Formula & Symmetry & Theory & Result \\
\hline
anti-ThCr2Si2-type Gd$_2$BiO$_2$ & - & DFT-r2SCAN & plasma frequency 4.61 eV; rms Fermi velocity 11.6 ×10⁵ m/s; resistivity times mean free path 26.8 ×10⁻¹⁶ Ω m²; highest plasma frequency 5.64 eV; resistivity times mean free path along best axis 17.9 ×10⁻¹⁶ Ω m² \\
CaYIr2Ge4 & Immm & DFT-r2SCAN & states at the Fermi level 0.31 per eV per atom \\
Hf$_2$AlN & R-3m & DFT-r2SCAN & theoretical band gap with spin-orbit coupling 0.00 eV \\
V2Pt9In & P4/mmm & DFT-r2SCAN & quadrupole coupling size (In) 57.8 MHz; highest NQR line (In) 9.63 MHz \\
Sr$_2$TiPt$_4$Ga$_3$ & P-4m2 & DFT-r2SCAN & mean Bader basin volume (Sr) 17.6 Å³; mean Bader basin volume (Ti) 11.6 Å³; mean Bader basin volume (Pt) 25.9 Å³; mean Bader basin volume (Ga) 15.4 Å³ \\
Ca$_3$Mg$_7$Zn$_2$ & R-3m & DFT-r2SCAN & bulk modulus 36 GPa \\
RaMnH9 & P63/mmc & DFT-r2SCAN & volume 10.0 Å³/atom \\
Sc$_5$RuCu$_4$ & P4/mmm & DFT-r2SCAN & interband ε2 (0.5 eV) 57; interband ε2 (0.75 eV) 22; interband ε2 (1 eV) 11; interband ε2 (1.25 eV) 12; interband ε2 (1.5 eV) 12; interband ε2 (2 eV) 9.5 \\
Rb2CuZnF6 & P4/mmm & DFT-HSE06 & theoretical band gap 2.47 eV \\
Zr$_2$AgAl & Pmmm & DFT-r2SCAN & mean Bader charge (Zr) 0.96 e; mean Bader charge (Ag) -1.37 e; mean Bader charge (Al) -0.55 e \\
PuTc2Ge2C & P4/mmm & DFT-r2SCAN & band centre from the Fermi level (filled shells, Ge 4s) -9.76 eV; electrons per atom (filled shells, Ge 4p) 2.6; band centre from the Fermi level (filled shells, Ge 4p) -3.87 eV; electrons per atom (filled shells, C 2p) 3.0; band centre from the Fermi level (filled shells, C 2p) -4.79 eV \\
Ni8CuB2 & C2/m & DFT-r2SCAN & states at the Fermi level per eV per atom of its element (Ni 3d) 1.12; states at the Fermi level per eV per atom of its element (Cu 3d) 0.29; states at the Fermi level per eV per atom of its element (B 2p) 0.17 \\
AgGaO(SO4) & C2/c & DFT-r2SCAN & bulk modulus 94 GPa \\
Sr$_2$Ir$_3$ZnSn$_4$ & P-4m2 & DFT-r2SCAN & plasma frequency 4.04 eV; rms Fermi velocity 4.87 ×10⁵ m/s; resistivity times mean free path 15.3 ×10⁻¹⁶ Ω m²; lowest plasma frequency 2.55 eV; highest plasma frequency 4.61 eV; resistivity times mean free path along best axis 12.0 ×10⁻¹⁶ Ω m² \\
Mo(SO$_4$)$_2$ & P-1 & r2SCAN+U+rVV10 & formation energy -1.49 eV/atom \\
C$_2$H$_2$F$_3$KO$_4$S & P2$_1$/c & DFT-HSE06 & theoretical least direct gap 7.77 eV; theoretical band gap with spin-orbit coupling 7.75 eV \\